{"compound": "K1 N3", "space_group": "R-3m", "method": "AM05", "mean electron effective mass [m_e]": 1.13}
{"compound": "C3 Si2 Ti1", "space_group": "I-4m2", "system": "(001) plane strained biaxially by +3%, remaining dimensions unchanged", "method": "DFT-PBEsol", "remark": "doubtful", "mean electron effective mass [m_e]": 0.31}
{"compound": "wurtzite Si0.5Ge0.5", "method": "DFT (r2SCAN)", "mean electron effective mass [m_e]": 0.28}
{"compound": "HAlO2", "space_group": "Pmn21", "system": "+1.5% biaxial strain in the (001) plane", "method": "r²SCAN+rVV10", "mean electron effective mass [m_e]": 0.39}
{"compound": "I1 K3 O1", "space_group": "Pm-3m", "method": "DFT-PBE", "mean electron effective mass [m_e]": 0.32}
{"compound": "rocksalt BaS", "space_group": "Fm-3m", "system": "(001) biaxial strain, ε = +1%", "method": "GLLB-SC", "remark": "doubtful", "mean electron effective mass [m_e]": 0.46}
{"compound": "zinc-blende GaP", "space_group": "F-43m", "method": "RPBE", "mean electron effective mass [m_e]": 0.09, "experiment": "electron mass = 0.25 m_e (n-type, cyclotron mass, B along [100], pulsed-field cyclotron resonance)"}
{"compound": "KBr", "space_group": "Fm-3m", "system": "on the lattice of RbBr", "method": "DFT-PBEsol", "mean electron effective mass [m_e]": 0.40, "experiment": "unstrained KBr (Fm-3m): electron mass = 0.7 m_e (polaron mass, low temperature, cyclotron resonance)"}
{"compound": "C", "space_group": "Fd-3m", "system": "+1.6% axial strain in the [001] direction", "method": "PBE+D2", "mean electron effective mass [m_e]": 0.40, "experiment": "unstrained C (diamond, Fd-3m): electron mass = 0.386 m_e (single crystal, conductivity, time-resolved cyclotron resonance)"}
{"compound": "B3 N2 P1", "space_group": "I-4m2", "method": "DFT-PBE", "mean electron effective mass [m_e]": 0.42}
{"compound": "In1 Li1 O2", "space_group": "I41/amd", "system": "(001) biaxial strain, ε = -1%", "method": "DFT-PBEsol", "mean electron effective mass [m_e]": 0.28}
{"compound": "ordered Mg0.5Zn0.5O", "space_group": "P3m1", "system": "+4.5% axial strain in the [0001] direction", "method": "PBEsol+D3", "mean electron effective mass [m_e]": 0.24}
{"compound": "Na2Te", "space_group": "Fm-3m", "method": "PBEsol+D3", "mean electron effective mass [m_e]": 0.22}
{"compound": "zincblende BN", "system": "(111) biaxial strain, ε = -0.5%", "method": "DFT (r2SCAN)", "mean electron effective mass [m_e]": 0.38}
{"compound": "C2 Ge1 Pb1", "space_group": "P-4m2", "method": "DFT (LDA)", "mean electron effective mass [m_e]": 0.31}
{"compound": "zincblende BP", "system": "(111) biaxial strain, ε = -4.5%", "method": "DFT (r2SCAN)", "mean electron effective mass [m_e]": 0.34, "experiment": "unstrained BP (zincblende, F-43m): electron mass = 0.67 m_e (300 K)"}